| Compound | System | Functional | Remark | ¹⁷⁷Hf Fermi contact hyperfine interaction [MHz] | ¹⁷⁷Hf dipolar HFC A_dip (A∥ = A_iso + 2A_dip) [MHz] |
|---|---|---|---|---|---|
| monoclinic HfO2 | substitutional W on the Hf site neighboring substitutional C on the O site, charge -2, spin 1, on the O site with 4 Hf at a mean 2.20 Å, about C1 symmetry, nucleus: Hf with 7 O at 2.02 to 2.31 Å, 3.29 Å from the atom with the most spin | HSE06 | hardly checked against measurements for such a metal; the isotropic part lacks core polarization | 7.01 | 0.17 |